First-principles data

When Ca-Ta co-doped wurtzite GaN with 25% Ca and 12.5% Ta on the cation sites (σ = 0, single SQS configuration, Ga$_{30}$Ca$_{12}$Ta$_{6}$N$_{48}$) is calculated with r2SCAN+rVV10, the volume/cation is 26.33 Å3, the lattice parameter ratio c/a is 1.611 and the mean wurtzite u value is 0.3837. When polar orthorhombic (Pca21) HfO2 with Y on 12.5% of the cation sites, Ce on 6.25% of the cation sites and compensating vacancies on 3.12% of the O sites (stress-free, one quasi-random Hf26Y4Ce2O62 cell, lowest unconstrained path found for polarization reversal in 32 formula units) is calculated with r2SCAN+rVV10 (remark: the polar phase is strongly distorted), the saddle-point volume per cation site is 34.38 Å3 and the calculated E$_{gap}$ (at the transition state) is 2.16 eV. We ran r2SCAN+rVV10 on Yb-substituted polar orthorhombic Hf$_{0.5}$Zr$_{0.5}$O$_{2}$ with Yb on 6.25% of cation sites and 1.56% of the O sites vacant to compensate it (stress-free, single Hf$_{15}$Zr$_{15}$Yb$_{2}$O$_{63}$ special quasirandom structure, lowest-barrier path found without constraints for polarization reversal in 32 formula units) (remark: 4f levels left out) and found that its saddle-point volume per cation site is 33.71 Å3 and its calculated E$_{gap}$ (at the transition state) is 4.28 eV. When wurtzite-type ZnO with magnesium on 50% of the cation sites, segregated to every second (0001) plane (stress: 0, cell: Zn$_{24}$Mg$_{24}$O$_{48}$, polarization switching: homogeneous, path: via layered hexagonal) is calculated with r2SCAN+rVV10, the saddle-point volume per cation site is 22.71 Å3, the c/a ratio at the transition state is 1.362 and the calculated E$_{gap}$ (at the transition state) is 2.26 eV. We ran r2SCAN+rVV10 on polar orthorhombic ZrO$_{2}$ (space group Pca2_1) with 6.25% of the cations replaced by Al and 6.25% by Ta ((001) film, biaxial strain ε = -2%, one quasi-random cation arrangement in a Zr$_{28}$Al$_{2}$Ta$_{2}$O$_{64}$ cell) and found that its volume/cation is 32.54 Å3, its mean anion polar displacement (fluorite reference) is 0.279 Å and its average in-plane stress (positive = tensile, negative = compressive) is -8.9 GPa. When wurtzite AlN co-doped with 4.17% C and 4.17% O on the anion sublattice (unstrained Al$_{48}$C$_{2}$N$_{44}$O$_{2}$ supercell) is calculated with r2SCAN+rVV10, the volume/cation is 20.86 Å3, the lattice parameter ratio c/a is 1.600 and the mean wurtzite u value is 0.3821. We ran r2SCAN+rVV10 on wurtzite Al$_{0.75}$Sc$_{0.25}$N doped with 33.3% Ga on the cation sites (σ = 0, single SQS configuration, Al$_{20}$Ga$_{16}$Sc$_{12}$N$_{48}$) and found that its volume/cation is 23.14 Å3, its lattice parameter ratio c/a is 1.574 and its mean wurtzite u value is 0.3865. When wurtzite AlN doped with 33.3% Sc on the cation sites ((0001) film, biaxial strain ε = +2%, one quasi-random cation arrangement in an Al$_{32}$Sc$_{16}$N$_{48}$ cell) is calculated with r2SCAN+rVV10, the volume/cation is 23.27 Å3, the lattice parameter ratio c/a is 1.460, the mean wurtzite u value is 0.4083 and the average in-plane stress (positive = tensile, negative = compressive) is 5.2 GPa. We ran r2SCAN+rVV10 on Pca2₁ HfO$_{2}$ ((111) film under -3% biaxial strain, lowest of the unconstrained polarization-reversal paths found, 32 f.u. reversed) and found that its saddle-point volume per cation site is 31.98 Å3 and its calculated E$_{gap}$ (at the transition state) is 5.01 eV. We ran r2SCAN+rVV10 on polar orthorhombic (Pca21) ZrO2 with Al on 6.25% of the cation sites and compensating vacancies on 1.56% of the O sites ((001) film at 0% biaxial strain, one quasi-random Zr30Al2O63 cell, uniform polarization reversal with oxygen crossing the cation planes, through Pbcm) and found that its saddle-point volume per cation site is 32.92 Å3 and its calculated E$_{gap}$ (at the transition state) is 3.75 eV. When charge-compensated Pb-doped tetragonal HfO$_{2}$ (P42/nmc) with Pb on 9.38% of cation sites and vacancies on 4.69% of O sites (σ = 0, single SQS configuration, Hf$_{29}$Pb$_{3}$O$_{61}$) is calculated with r2SCAN+rVV10 (remark: the tetragonal cell is distorted, and is tetragonal only on average), the volume/cation is 33.59 Å3. We ran r2SCAN+rVV10 on rock salt AlN with Ca on 12.5% of the cation sites and Ge on 12.5% of the cation sites (stress-free, one quasi-random Al36Ca6Ge6N48 cell) and found that its volume/cation is 18.13 Å3. We ran r2SCAN+rVV10 on tetragonal (P42/nmc) Hf0.5Zr0.5O2 (clamped to the polar phase's (101) plane at +3% biaxial strain, in its own lowest orientation, one quasi-random Hf16Zr16O64 cell) (remark: the tetragonal cell is distorted, and is tetragonal only on average) and found that its volume/cation is 34.07 Å3 and its average in-plane stress (positive = tensile, negative = compressive) is 2.5 GPa. We ran r2SCAN+rVV10 on Mg-Hf co-doped wurtzite AlN with 4.17% Mg and 4.17% Hf on the cation sites (σ = 0, Al$_{44}$Mg$_{2}$Hf$_{2}$N$_{48}$ SQS (one configuration), homogeneous P reversal, wurtzite → h-BN-like → inverted wurtzite) and found that its saddle-point volume per cation site is 20.13 Å3, its c/a ratio at the transition state is 1.303 and its calculated E$_{gap}$ (at the transition state) is 3.49 eV. When orthorhombic Pca2_1 ZrO$_{2}$ with Gd and Si on 12.5% and 6.25% of the cation sites and compensating V_O on 3.12% of the O sites (stress-free, single Zr$_{26}$Gd$_{4}$Si$_{2}$O$_{62}$ special quasirandom structure, lowest-barrier path found without constraints for polarization reversal in 32 formula units) is calculated with r2SCAN+rVV10 (remark: the polar phase is strongly distorted; 4f levels left out), the saddle-point volume per cation site is 34.38 Å3 and the calculated E$_{gap}$ (at the transition state) is 3.44 eV. When Si-substituted Pbca ZrO$_{2}$ (antipolar orthorhombic), Si/(all cations) = 3.12% (σ = 0, single SQS configuration, Zr$_{31}$SiO$_{64}$) is calculated with r2SCAN+rVV10, the volume/cation is 33.44 Å3.